DFT results

Crystal; Space group; System; Theory; Remark; Result
Li3NdBi2; P-3m1; -; HISS; -; net magnetic moment μ 0.56 μB per atom
AuSb; Fm-3m; neutral Sb vacancy, 32-atom cell; DFT (PBEsol); -; D(E) averaged from about 0.4 eV below to about 0.4 eV above EF 0.489 states/eV per atom
Zn2Al7; P-31m; -; HSE06 hybrid DFT; doubtful; D(E) averaged from about 0.4 eV below to about 0.4 eV above EF 0.291 states/eV per atom
VCrFe2; F-43m; -; AM05; -; net magnetic moment μ 0.75 μB per atom
Hf3Co4Si4; Immm; neutral Hf vacancy (6-fold site), 33-atom cell; HSE06 hybrid DFT; -; D(E) averaged from about 0.4 eV below to about 0.4 eV above EF 0.433 states/eV per atom
Sr2MnCu3As4; P-4m2; substitutional Au on the Cu site (Au_Cu) (5-fold site), 16.7% Au substitution; HSE06 hybrid DFT; not the ground state; "D(E) averaged from about 0.4 eV below to about 0.4 eV above EF 0.112 states/eV per atom; spin polarization near the Fermi level 12.30 %; total spin moment ms of the cell 9.874 Bohr magnetons; maximum spin magnetic moment on a single atom 4.445 Bohr magnetons"
ordered BeSn0.5Si0.5P2; I-4; (100)-oriented surface, film thickness 7.8 Å; DFT-LDA; -; computed electronic band gap 0.00 eV
SrO2; Cmcm; (100)-oriented surface, film thickness 7.7 Å; EV93; -; computed Eg (direct) 1.951 eV
TiPtAu; I4mm; (110)-oriented surface, film thickness 7.1 Å; HISS+SOC; -; work function 4.91 eV
ordered Al0.5Ga1.5GeO5; Cm; -; r2SCAN meta-GGA; doubtful; hole effective mass mh* harmonically averaged over directions 1.719 m₀
BaCoF6; R-3m; (11-20)-oriented surface, film thickness 10.9 Å; r²SCAN+rVV10; -; γ_surf 0.38 J m-2
Rb6BiAsS8; P-43m; -; r2SCAN meta-GGA; -; CBM effective mass 0.91 m₀
Mg2LaAs2; -; (10-11) film, thickness ≈ 10 Å, indices referred to the ordered cell; DFT (PBEsol); -; work function 4.34 eV
CaMgAu5; I-4m2; -; HSE06 hybrid DFT; -; mean atomic volume 19.6 Å3/atom
Y4InSe3; I4/mmm; substitutional S on the Se site (S_Se) (site 2 of 2), 1 of 15 replaced; HSE06 hybrid DFT; -; D(E) averaged from about 0.4 eV below to about 0.4 eV above EF 0.258 states/eV per atom
ordered Mg0.5Zn0.5S; P3m1; (11-20)-oriented surface, film thickness 3.9 Å; mBEEF; -; electron affinity (EA) 2.98 eV
Y4Sb3S; Cmmm; neutral Sb vacancy (site 1 of 2), 32-atom cell; DFT (PBEsol); -; D(E) averaged from about 0.4 eV below to about 0.4 eV above EF 0.390 states/eV per atom
Hg2SeS; Cm; -; SOGGA; -; "polycrystalline transverse sound velocity 1.341 km/s; elastic-constant Debye temperature TD 150.6 K"
Ba2GeP2; P2_1/c; -; HSE06 hybrid DFT; -; "computed largest Eg near the Fermi energy 0.944 eV; computed occupied-unoccupied gap 0.944 eV"
AgCu2PSe4; I-42m; substitutional Mn on the Cu site (Mn_Cu), 1 of 8 replaced; PBEsol+SOC; -; "total spin moment ms of the cell 4.072 Bohr magnetons; maximum spin magnetic moment on a single atom 3.843 Bohr magnetons; largest magnitude of the atomic orbital moment μL 0.039 Bohr magnetons"
YCu6Ge2; P4/mmm; neutral missing Cu atom (V_Cu) (14-fold site), 36-atom cell, μi = μi(pure element); rMS-RPBEl; doubtful: it includes the strain energy of another functional's geometry; ΔEf 0.92 eV
Fr2ScInCl6; Fm-3m; -; DFT (PBEsol); -; formation energy from the elements -1.87 eV per atom
Mn2CoPtNi8; P2/m; neutral missing Ni atom (V_Ni) (site 4 of 5), 24 atoms per supercell; DFT (PBEsol); -; "D(E) averaged from about 0.4 eV below to about 0.4 eV above EF 1.400 states/eV per atom; spin polarization near the Fermi level -12.82 %; total spin moment ms of the cell 23.97 Bohr magnetons; maximum spin magnetic moment on a single atom 3.094 Bohr magnetons"
AuAgCu2; Pmmm; -; PET-OMat-S (machine-learned potential); -; mean atomic volume 14.8 Å3/atom